Computed values

[r2SCAN+D3(BJ)-ATM] AgCd2CCl (Pmm2), Pmm2 order: energy difference ΔE with respect to the P4mm ordered configuration = 1.130 meV per atom
[r2SCAN] ScGa2AlN4 (Cm) (remark: doubtful: it includes the strain energy of another functional's geometry): energy difference ΔE with respect to the P4mm ordered configuration = -15.26 meV per atom
[SevenNet-l3i5 (machine-learned potential)] tetragonal Pb3SnO4 (I4mm) (remark: doubtful: it includes the strain energy of another functional's geometry): energy difference ΔE with respect to the P4mm ordered configuration = -18.68 meV per atom
[MACE-MPA-0 (machine-learned potential)] tetragonal Pb2SnHgTe4 (P4/mmm): energy difference ΔE with respect to the P4mm ordered configuration = -1.212 meV per atom
[LDA] Zr2CN (P4/mmm), P4/mmm order with 67% unlike pairs (remark: doubtful: it includes the strain energy of another functional's geometry): energy difference ΔE with respect to the P4mm ordered configuration = -13.74 meV per atom
[B3LYP] orthorhombic CsLuScCAs (Pmm2) (remark: doubtful: it includes the strain energy of another functional's geometry): energy difference ΔE with respect to the P4mm ordered configuration = -3.763 meV per atom